Calculated properties

formula	space group	system	functional	one-dimensional root mean square displacement of antimony atoms at 298 K (PBEsol) [Å]
B4SbTi3	P-6m2	element: Sb	PBEsol, harmonic	0.064
Li3Sb2Y	P-3m1	element: Sb	PBEsol, harmonic	0.091